According to TASK, an O vacancy near the interface of SiO2 on Si3N4 (model 2) (2-coordinated site (all Si) in amorphous SiO₂, 3.2 Å away from interface 1) (remark: one site in one model; shallow levels aren't counted) has a q(EF = E_VBM), a-Si₃N₄ of 0.00 e and a stable charge state at the CBM of amorphous Si₃N₄ of -1 e.